Calculated properties

the gas-phase addition MoO2I2 + HCHO → Mo(HCOO)(OH)I2 by PBE0-D3(BJ)//ωB97X-D3(BJ) (remark: not checked against measurements) -> enthalpy change from reactants to products at 298 K -61.4 kJ/mol
the gas-phase reaction Hdmap → CH3CHCHN(CH3)CH3 + H2O, Hdmap: 1-dimethylamino-2-propanol by r2SCAN+rVV10//PBE0-D3(BJ) (remark: not checked against measurements) -> molar enthalpy of reaction at 298 K 42.2 kJ/mol
the gas-phase insertion MoOCl3 + SiH2 → MoO(SiH2Cl)Cl2 by CCSD(T)//ωB97X-D3(BJ) (remark: the same calculation in ωB97M-V missed its lab check on transition metals' reaction enthalpies) -> enthalpy change from reactants to products at 298 K -257.0 kJ/mol
gas-phase reaction Ru(tmm)(CO)2 + Si(OOH)(OSiH3)3 → RuH(OOSi(OSiH3)3)(tmm)(CO)2, second reactant: a molecular model of a hydroperoxide; surface modeled: silica; tmm: trimethylenemethane by PW6B95-D3(BJ)//ωB97X-D3(BJ) (remark: not checked against measurements; the pair has a much lower bound form, so the molecule may stay on the site instead; a species has a lower, rearranged form) -> enthalpy change from reactants to products at 298 K 17.3 kJ/mol
the gas-phase reaction MoOF4 + Si(NH2)3 → MoOF3 + SiF(NH2)3, second reactant: a molecular model of a K centre, which is a threefold Si with an unpaired electron; surface modeled: silicon nitride by ωB97M-V//ωB97X-D3(BJ) (remark: not checked against measurements; the pair has a much lower bound form, so the molecule may stay on the site instead) -> enthalpy change from reactants to products at 298 K -276.6 kJ/mol, Gibbs free energy of reaction at 100 °C and 1 bar -285.3 kJ/mol, Gibbs free energy of reaction at 200 °C and 1 bar -287.4 kJ/mol, Gibbs free energy of reaction at 300 °C and 1 bar -289.4 kJ/mol, Gibbs free energy of reaction at 400 °C and 1 bar -291.3 kJ/mol
gas-phase oxidative addition of H2O to RhCl(CO) to form RhH(OH)Cl(CO) by r2SCAN-D4//ωB97X-D3(BJ) (remark: the same calculation in ωB97M-V missed its lab check on transition metals' reaction enthalpies) -> enthalpy change from reactants to products at 298 K -51.4 kJ/mol
the gas-phase ligand exchange NbCl5 + Al(N(CH3)2)3 → Nb(N(CH3)2)Cl4 + Al(N(CH3)2)2Cl by ωB97M-V//ωB97X-D3(BJ) (remark: not checked against measurements) -> enthalpy change from reactants to products at 298 K -91.1 kJ/mol, Gibbs free energy of reaction at 100 °C and 1 bar -103.1 kJ/mol, Gibbs free energy of reaction at 200 °C and 1 bar -106.2 kJ/mol, Gibbs free energy of reaction at 300 °C and 1 bar -109.2 kJ/mol, Gibbs free energy of reaction at 400 °C and 1 bar -112.3 kJ/mol
gas-phase ligand exchange Mo(CH2CHCH2)Cp(CO)2 + BH3 → MoHCp(CO)2 + BH2CH2CHCH2 by ωB97M-V//ωB97X-D3(BJ) (remark: not checked against measurements) -> enthalpy change from reactants to products at 298 K 124.1 kJ/mol, Gibbs free energy of reaction at 100 °C and 1 bar 103.8 kJ/mol, Gibbs free energy of reaction at 200 °C and 1 bar 98.3 kJ/mol, Gibbs free energy of reaction at 300 °C and 1 bar 92.8 kJ/mol, Gibbs free energy of reaction at 400 °C and 1 bar 87.3 kJ/mol
gas-phase reaction CH2NH → CH2N + H by ωB97M-V//PBE0-D3(BJ) -> molar enthalpy of reaction at 298 K 366.1 kJ/mol
gas-phase reaction Co(iPr-dad)2 → Co(CH3CH(CH3)NCHCHNCHCH3)(iPr-dad) + CH3, iPr-dad: 1,4-diisopropyl-1,4-diazabutadiene by r2SCAN+rVV10//PBE0-D3(BJ) (remark: not checked against measurements) -> molar enthalpy of reaction at 298 K 203.6 kJ/mol
gas-phase reaction Mo(iPrCp)2H2 + NH3 → Mo(iPrCp)H2(NH2) + iPrCpH by CCSD(T)//PBE0-D3(BJ) (remark: not checked against measurements) -> reaction enthalpy change, ΔH_rxn (298 K) 233.5 kJ/mol
gas-phase reaction Ni(acac)2 → Ni(acac)(CH3) + CH3C(O)CHCO, acac: acetylacetonate by ωB97M(2)//PBE0-D3(BJ) (remark: not checked against measurements; a ground state's spin is unsure) -> molar enthalpy of reaction at 298 K 318.8 kJ/mol
the gas-phase ligand exchange WCl5 + SiH2Cl2 → WHCl4 + SiHCl3 by ωB97M-V//ωB97X-D3(BJ) (remark: not checked against measurements; strong spin-orbit coupling is left out) -> enthalpy change from reactants to products at 298 K -15.9 kJ/mol, Gibbs free energy of reaction at 100 °C and 1 bar -22.1 kJ/mol, Gibbs free energy of reaction at 200 °C and 1 bar -23.8 kJ/mol, Gibbs free energy of reaction at 300 °C and 1 bar -25.4 kJ/mol, Gibbs free energy of reaction at 400 °C and 1 bar -27.1 kJ/mol
gas-phase ligand-exchange reaction ScCl3 + SiH3N(CH3)2 → Sc(N(CH3)2)Cl2 + SiH3Cl by ωB97M-V//ωB97X-D3(BJ) (remark: not checked against measurements) -> enthalpy change from reactants to products at 298 K 39.2 kJ/mol, Gibbs free energy of reaction at 100 °C and 1 bar 42.2 kJ/mol, Gibbs free energy of reaction at 200 °C and 1 bar 43.3 kJ/mol, Gibbs free energy of reaction at 300 °C and 1 bar 44.4 kJ/mol, Gibbs free energy of reaction at 400 °C and 1 bar 45.6 kJ/mol
gas-phase reaction CH3C(CH2)NCH2 → CH3CCH + CH2NH by optB88-vdW//PBE0-D3(BJ) (remark: not checked against measurements) -> molar enthalpy of reaction at 298 K 152.4 kJ/mol
gas-phase reaction Co(iPr-amd)2 + HF → CoF(iPr-amd) + HiPr-amd, iPr-amd: N,N'-diisopropylacetamidinato by ωB97M-V//PBE0-D3(BJ) (remark: not checked against measurements) -> reaction enthalpy change, ΔH_rxn (298 K) 25.9 kJ/mol, Gibbs free energy change of the reaction at 298 K and 1 bar 6 kJ/mol, Gibbs free energy change of the reaction at 500 K and 1 bar -9 kJ/mol, Gibbs free energy change of the reaction at 700 K and 1 bar -24 kJ/mol
gas-phase reaction NbH3Cp2 → NbHCp2 + H2 by ωB97M-V//PBE0-D3(BJ) (remark: not checked against measurements) -> molar enthalpy of reaction at 298 K 83.9 kJ/mol
the gas-phase reaction HfCpCl3 + cyclo[OSiH2OSiH2] → Hf(OSiH2OSiH2(cyclo[CHCHCHCHCH]))Cl3, second reactant: a molecular model of a siloxane ring of two Si; surface modeled: silica by ωB97M-V//ωB97X-D3(BJ) (remark: not checked against measurements) -> enthalpy change from reactants to products at 298 K -45.9 kJ/mol, Gibbs free energy of reaction at 100 °C and 1 bar 12.0 kJ/mol, Gibbs free energy of reaction at 200 °C and 1 bar 29.0 kJ/mol, Gibbs free energy of reaction at 300 °C and 1 bar 46.1 kJ/mol, Gibbs free energy of reaction at 400 °C and 1 bar 63.2 kJ/mol
the gas-phase silylation RuCl2(CO)3 + Si2H6 → Ru(SiH3)Cl(CO)3 + SiH3Cl by r2SCAN-D4//ωB97X-D3(BJ) (remark: not checked against measurements) -> enthalpy change from reactants to products at 298 K -108.7 kJ/mol
gas-phase reaction IrHF2 → IrF + HF by PBE0-D3(BJ) (remark: not checked against measurements; spin-orbit coupling is treated only roughly) -> reaction enthalpy change, ΔH_rxn (298 K) 213.6 kJ/mol, reaction entropy at 298 K and 1 bar 123 J/(mol K)
gas-phase reaction SiH3OC(CF3)(CHC(CF3)(O)) → SiH2OC(CF3)(CHC(CF3)(O)) + H by r2SCAN+rVV10//PBE0-D3(BJ) -> molar enthalpy of reaction at 298 K 148.5 kJ/mol
gas-phase protolysis Ru(dmpd)2 + HCOOH → Ru(HCOO)(dmpd) + Hdmpd, Hdmpd: 2,4-dimethyl-1,3-pentadiene, dmpd: 2,4-dimethylpentadienyl by r2SCAN-D4//ωB97X-D3(BJ) (remark: the same calculation in ωB97M-V missed its lab check on transition metals' reaction enthalpies) -> enthalpy change from reactants to products at 298 K 74.4 kJ/mol
gas-phase reaction SnCl3(NEt2) → SnCl3(NHEt) + C2H4 by r2SCAN-D4//PBE0-D3(BJ) (remark: not checked against measurements) -> reaction enthalpy change, ΔH_rxn (298 K) 83.3 kJ/mol
gas-phase reaction CH3CH(CH3)OH → CH3CHCH2 + H2O by PBE0-D3(BJ) (remark: not checked against measurements) -> molar enthalpy of reaction at 298 K 64.9 kJ/mol, reaction entropy at 298 K and 1 bar 149 J/(mol K)
vapor-phase ligand metathesis of InF3 with AlCl3 giving InClF2 and AlCl2F by ωB97M-V//ωB97X-D3(BJ) (remark: not checked against measurements) -> enthalpy change from reactants to products at 298 K -84.6 kJ/mol, Gibbs free energy of reaction at 100 °C and 1 bar -90.5 kJ/mol, Gibbs free energy of reaction at 200 °C and 1 bar -92.0 kJ/mol, Gibbs free energy of reaction at 300 °C and 1 bar -93.6 kJ/mol, Gibbs free energy of reaction at 400 °C and 1 bar -95.1 kJ/mol
gas-phase reaction RuBr3 + NH3 → RuBr2(NH2) + HBr by r2SCAN-D4//PBE0-D3(BJ) (remark: not checked against measurements; a ground state's spin is unsure) -> reaction enthalpy change, ΔH_rxn (298 K) 70.3 kJ/mol
gas-phase proton-transfer reaction Pt(CH2CHCH2)2 + HCl → Pt(CH2CHCH2)Cl + CH3CHCH2 by ωB97M-V//ωB97X-D3(BJ) (remark: this method missed its lab check on transition metals' reaction enthalpies) -> enthalpy change from reactants to products at 298 K -17.9 kJ/mol, Gibbs free energy of reaction at 100 °C and 1 bar -38.2 kJ/mol, Gibbs free energy of reaction at 200 °C and 1 bar -43.0 kJ/mol, Gibbs free energy of reaction at 300 °C and 1 bar -47.4 kJ/mol, Gibbs free energy of reaction at 400 °C and 1 bar -51.6 kJ/mol
gas-phase reaction TiCp(OMe)3 + H2O → Ti(OH)(OMe)3 + CpH by r2SCAN-D4//PBE0-D3(BJ) (remark: not checked against measurements) -> reaction enthalpy change, ΔH_rxn (298 K) 8.7 kJ/mol
gas-phase reaction RhHI2 → RhI + HI by PBE0-D3(BJ) (remark: not checked against measurements; a ground state's spin is unsure; spin-orbit coupling is treated only roughly) -> reaction enthalpy change, ΔH_rxn (298 K) 151.8 kJ/mol, reaction entropy at 298 K and 1 bar 131 J/(mol K)
the gas-phase reaction AlBr → Al + Br by CCSD(T)//PBE0-D3(BJ) (remark: not checked against measurements) -> molar enthalpy of reaction at 298 K 432.3 kJ/mol
gas-phase reaction Si(CH3)2(N(CH3)2)2 + Si(OCH3)(OSiH3)3 → Si(CH3)2(OCH3)(N(CH3)2) + Si(OSiH3)3(N(CH3)2), second reactant: a molecular model of a methoxy group; surface modeled: silica by PBE0-D3(BJ)//ωB97X-D3(BJ) (remark: not checked against measurements) -> enthalpy change from reactants to products at 298 K -5.6 kJ/mol
gas-phase reaction Sb(OMe)3 + NH3 → Sb(NH2)(OMe)2 + MeOH by PBE0-D3(BJ) (remark: not checked against measurements) -> reaction enthalpy change, ΔH_rxn (298 K) 28.2 kJ/mol, reaction entropy at 298 K and 1 bar 17 J/(mol K)